transition-state theory on optB88-vdW//r2SCAN+rVV10 (no better than guessing on published processes) gives the initial uptake of tetrakis(dimethylamido)hafnium with no inhibitor on H-passivated Ge(100)-2×1 surface (one H per dimer atom) relative to amorphous HfO₂ with 6.7 OH groups per nm² (at 10 Pa precursor) (remark: r2SCAN+rVV10 missed its lab check on sticking probabilities; first steps on ideal surfaces, not a film's selectivity; one patch of a glass that a learned potential made; this approach missed its lab check on selectivity) a base-10 logarithm of the ratio of uptake rates on H-passivated Ge versus HfO₂ at 150 °C of -0.6, a base-10 logarithm of the ratio of uptake rates on H-passivated Ge versus HfO₂ at 250 °C of -1.6 and a base-10 logarithm of the ratio of uptake rates on H-passivated Ge versus HfO₂ at 350 °C of -2.3.